DFT results

According to BLYP, spinel CdCr2O4 (Fd-3m) (remark: of the electrons alone, at long wavelengths) has a refractive index (RI) of 2.46 and a double refraction of 0.000.